Calculations on CuGa [P4/mmm, tetragonal] with r2SCAN yield a V/N of 14.0 Å3/atom.